First-principles data

Crystal & Space group & Functional & Result \\
\hline
Mn$_{2}$U$_{2}$C$_{3}$ & C2/m & r²SCAN & enthalpy of formation -0.23 eV atom⁻¹ \\
InPtMgSc & F-43m & HSE & computed energy band gap 0.00 eV \\